{"compound": "antipolar o-ZrO2 (100) film (Pbca, freestanding, 6 cation layers thick)", "system": "hkl in the 10.1 × 5.3 × 5.1 Å cell setting, 2 HF/27 Å² adsorbed on each face", "method": "HSE06 on r2SCAN+rVV10 geometries", "remark": "not checked against measurements; the bare film is only metastable; sensitive to the arrangement of H", "ionisation energy minus that of the adsorbate-free film (taken from the bulk valence band edge, mean of both sides) [eV]": 0.36}
{"compound": "a free-standing (100) film of 6 cation layers cut from polar orthorhombic (Pca21) HfO2", "system": "polar axis c, with 2 × (O replaced by NH) on each face per 25 Å² cell", "method": "r2SCAN+rVV10", "remark": "not checked against measurements; the bare film is only metastable; sensitive to the arrangement of H", "ionisation energy minus that of the adsorbate-free film (taken from the bulk valence band edge, mean of both sides) [eV]": -2.13}
{"compound": "a free-standing (101) film of 8 cation layers cut from polar orthorhombic (Pca21) Hf0.5Zr0.5O2", "system": "polar axis c, Hf and Zr in alternate planes, 1×2 cell, with 3 × (F⁻ added on the positive face and O replaced by F on the negative face) per 74 Å² cell", "method": "r2SCAN+rVV10", "remark": "not checked against measurements; the bare film is only metastable", "ionisation energy minus that of the adsorbate-free film (taken from the bulk valence band edge, mean of both sides) [eV]": 0.78}